First-principles data

crystal; space group; theory; electronic DOS in a window of about ±0.2 eV centered on the Fermi energy [states/eV per atom]
ZnTi₃N; P6₃/mmc; r2SCAN+D3(BJ)-ATM; 0.357